Formula  Symmetry  Case  Theory  Remark  Result
orthorhombic ordered Sn0.1Ge0.3Si0.6  Imm2, orthorhombic  -  hybrid DFT (HSE06)  -  longest distance from Ge to its first shell of neighbours 2.575 Å
monoclinic Si2GeC3  Cm, monoclinic  -0.8% biaxial strain in the (100) plane  DFT (r2SCAN)  -  longest distance from Ge to its first shell of neighbours 1.980 Å; strain normal to the (100) plane 0.152 %
monoclinic GeIBr2  C2/m, monoclinic  at 1 GPa  HSE06+D3  -  longest distance from Ge to its first shell of neighbours 2.483 Å; change in volume -13.70 %
monoclinic AgGe2Te3  C2/c, monoclinic  +2% biaxial strain in the (010) plane  DFT (r2SCAN)  -  longest distance from Ge to its first shell of neighbours 3.022 Å; strain normal to the (010) plane -1.624 %
monoclinic ordered Ge0.8Si0.2C  Cm, monoclinic  +1% uniaxial strain along [010]  DFT (r2SCAN)  -  longest distance from Ge to its first shell of neighbours 2.021 Å; mean transverse strain -0.206 %
orthorhombic Y3Ge7  Cmmm, orthorhombic  +3.6% biaxial strain in the (001) plane  DFT (r2SCAN)  -  longest distance from Ge to its first shell of neighbours 3.160 Å; strain normal to the (001) plane -3.149 %
orthorhombic TaVGe  Imma, orthorhombic  -0.8% uniaxial strain along [100]  DFT (r2SCAN)  -  longest distance from Ge to its first shell of neighbours 2.947 Å; mean transverse strain 0.224 %
RuNi3Ge2Si2  Amm2  -  DFT (r2SCAN)  -  longest distance from Ge to its first shell of neighbours 2.784 Å
orthorhombic SnIn2GeP4  Fmm2, orthorhombic  +1.5% biaxial strain in the (001) plane  DFT (r2SCAN)  -  longest distance from Ge to its first shell of neighbours 2.372 Å; strain normal to the (001) plane -2.269 %
triclinic Hg3GeO4  P1, triclinic  -1.5% biaxial strain in the (100) plane  r2SCAN+D3(BJ)  -  longest distance from Ge to its first shell of neighbours 1.779 Å; strain normal to the (100) plane 1.415 %
orthorhombic Ge2Si3C7  Amm2, orthorhombic  at 3 GPa  r2SCAN+rVV10  doubtful: the result may have an error that comes from the set-up or the analysis  longest distance from Ge to its first shell of neighbours 1.854 Å
orthorhombic Sn2Si4C5Ge  Pmm2, orthorhombic  at 10 GPa  DFT (r2SCAN)  -  longest distance from Ge to its first shell of neighbours 2.413 Å; change in volume -5.935 %
monoclinic ordered Ge0.125Si0.875  Cm, monoclinic  -1.6% biaxial strain in the (010) plane  DFT (r2SCAN)  -  longest distance from Ge to its first shell of neighbours 2.376 Å; strain normal to the (010) plane 0.808 %
monoclinic Mg2Ge2P3As  Pm, monoclinic  -1% uniaxial strain along [001]  DFT (r2SCAN)  -  longest distance from Ge to its first shell of neighbours 2.580 Å; mean transverse strain 0.278 %
orthorhombic TiMoGe  Pnma, orthorhombic  +1% uniaxial strain along [010]  DFT (r2SCAN)  -  longest distance from Ge to its first shell of neighbours 2.822 Å; mean transverse strain -0.315 %
inverse perovskite Sr3GeO  Pnma, orthorhombic  at 6 GPa  DFT (r2SCAN)  -  longest distance from Ge to its first shell of neighbours 3.477 Å; change in volume -9.355 %
orthorhombic ordered Sn0.5Ge0.5O2  Cmmm, orthorhombic  +1.2% biaxial strain in the (100) plane  DFT (r2SCAN)  -  longest distance from Ge to its first shell of neighbours 1.964 Å; strain normal to the (100) plane -0.542 %
Pb2SiGe2  Cm  +1% uniaxial strain along [100]  DFT (r2SCAN)  -  longest distance from Ge to its first shell of neighbours 2.801 Å; mean transverse strain -0.245 %
orthorhombic Sn2Ge3Se2Te3  Imm2, orthorhombic  +3% uniaxial strain along [001]  DFT (r2SCAN)  doubtful  longest distance from Ge to its first shell of neighbours 3.693 Å
monoclinic AuInGeSe2S2  C2, monoclinic  -0.8% uniaxial strain along [100]  hybrid DFT (HSE06)  -  longest distance from Ge to its first shell of neighbours 2.369 Å; mean transverse strain 0.161 %
orthorhombic Zr3Ni4Ge4  Immm, orthorhombic  +2.4% biaxial strain in the (001) plane  DFT (r2SCAN)  -  longest distance from Ge to its first shell of neighbours 2.905 Å; strain normal to the (001) plane -1.354 %
PbGe2Cl6  C2/m  -2% uniaxial strain along [100]  r2SCAN+rVV10  -  longest distance from Ge to its first shell of neighbours 2.367 Å
monoclinic Y2Ni2CGe2  C2/m, monoclinic  at 12 GPa  DFT (r2SCAN)  -  longest distance from Ge to its first shell of neighbours 2.370 Å; change in volume -8.173 %
CH3GeNO  Pnma  at 2 GPa  HSE06+D3  -  longest distance from Ge to its first shell of neighbours 1.514 Å; change in volume -14.89 %